First-principles data

Within HSE06 on r²SCAN geometries, a Zn atom (bonded to 4 O at 1.89 to 2.19 Å) in amorphous InGaZnO4 (cooled at 3 K/ps) (defect-free, quenched sample 3) (remark: such values missed their lab check; a learned potential made the glass) is found to have a zinc-67 quadrupolar coupling C_Q of 29.7 MHz.